Calculated properties

Within rev-vdW-DF2, the surface reaction Al(N(CH3)2)Cl2(ads) → AlCl2(ads) + N(CH3)2(ads) on Al-terminated γ-TiAl(110) is found to have an Al-N bond length in the transition state (breaking bond) of 3.23 Å, a transition-state imaginary-mode wavenumber with immobile slab atoms, sign dropped of 88 cm⁻¹, a net charge on the adsorbate at the saddle point (Bader partitioning) of -1.50 e and a zero-point vibrational energy correction to the forward reaction barrier of -0.05 eV. Within rev-vdW-DF2, the (011) face of orthorhombic TiSi [Pnma, No. 62] (outer planes as cut: Si2/Ti2/Ti2/Si2 at depths of 0.0/0.8/1.5/2.3 Å, axes: 6.5 × 3.6 × 5.0 Å) (remark: not checked against measurements) is found to have an E_vac − EF of 4.70 eV.